PET-OMat-S (machine-learned potential) predicts that L12 NiPt3 in Pm-3m has a K0 of 224 GPa.